DFT results

Within r²SCAN, a neutral Zn interstitial in ScZnAlO4 (R3m) (relative to the pure elements, supercell of 28 atoms) (remark: doubtful: it includes the strain energy of another functional's geometry) is found to have a formation enthalpy of 5.35 eV.